## hexagonal FeInO3
r2SCAN results
max. atomic moment: 3.68 μB
Js: 0.00 T
energy gain of the FM state over the most stable alternative spin configuration: -272 meV per magnetic atom

## Mn13Pd7Zn (space group C2)
r2SCAN results
theoretical density: 8.19 g/cc
decomposition energy ΔEd (compound minus competing phases): 22 meV atom⁻¹
cohesive energy (E_coh): 3.80 eV/atom
DOS(EF): 0.49 per eV per atom

## TiSn2O4 (space group P42/mbc), no spin
r2SCAN+rVV10 results
formation energy per atom: -2.26 eV/atom

## CaGa2GeN4 (space group Pc), no spin
r2SCAN results
calculated VBM–CBM gap: 2.00 eV

## CrRu2Rh2 (space group R-3m)
r2SCAN results
theoretical density: 11.24 g/cc
decomposition energy ΔEd (compound minus competing phases): 60 meV atom⁻¹
cohesive energy (E_coh): 5.42 eV/atom
DOS(EF): 0.96 per eV per atom

## Zr6AlGe (space group Cm)
r2SCAN results
V/N: 21.1 Å^3/atom

## NbPO5 (niobyl phosphate) (space group P42/m)
r2SCAN results
formation energy per atom: -2.44 eV/atom

## ScAl3N4 (space group Pm-3m)
HSE06 results
calculated min. direct gap: 3.41 eV